## As migration along Si¹⁺–Si²⁺–O in model A of a thick, rough Si(001)/SiO2 interface (entry 16, Si–Si bond length 2.37 Å, Si–O–Si angle 136°)
PET-MAD (a learned potential) results
migration barrier: 1.92 eV

## C migrating along the Si⁰–Si³⁺–O path at the Si(110)/SiO2 interface (model A, entry 62, Si–Si distance 2.34 Å, Si–O–Si angle 150°) under -2.6% strain
HSE06 (VASP, on a learned potential's structure) results
migration barrier: 3.81 eV

## single oxygen jump along O–Si⁴⁺–O at site 60 (127° and 130° Si–O–Si bridges) of amorphous SiO2 sample D
PET-MAD (a learned potential, repeats: 2x2x1) results
migration barrier: 2.10 eV

## O–Si(IV)–O hopping pathway for selenium at the interface between Si(001) and SiO2 (structure B, around site no. 21, Si–O–Si bridges of 150° and 141°)
HSE06 (VASP, on relaxed structures, arrangements: 3, test path: True) results
migration barrier: 0.42 eV

## Ge migration along Si¹⁺–Si²⁺–O in model C of the Si(110)/SiO2 interface (entry 38, Si–Si bond length 2.36 Å, Si–O–Si angle 139°)
HSE06 (CP2K, on a learned potential's structure) results
migration barrier: 0 eV

## B hop via Si(0)-Si(I)-O (entry 66, Si-Si distance 2.44 Å, Si-O-Si angle 167°) in model B of the Si(001)-SiO2 interface with a total charge of +1
HSE06 (VASP, on a learned potential's structure, mesh: 2) results
migration barrier: 1.00 eV

## Si jump along O-Si⁴⁺-O around site 1 of the -0.1%-strained Si(001)/SiO2 interface model B (Si-O-Si bond angles of 123° and 150°)
r2SCAN (VASP, relaxed, arrangements: 3, force limit: 0.035, mesh: 1, test path: True) results
migration barrier: 0.37 eV

## S hopping along Si²⁺-O-Si²⁺ at a Si(001)/SiO2 interface, model B (across 15: Si-O-Si 143°)
HSE06 results
migration barrier: 0.8 eV